{"compound": "InGa4As3Sb2", "space_group": "R3m", "system": "Pb substituting for Ga (next to 3 As and 1 Sb), 1 in 12", "method": "r2SCAN", "N(E) within ~0.4 eV of EF [states/eV per atom]": 0.096}